Computed values

PBEsol on r2SCAN+rVV10 geometries run on bulk layered hexagonal (P63/mmc) AlN (remark: not checked against measurements) finished: formation energy E_f with respect to bulk wurtzite (P63mc) = 183.6 meV per cation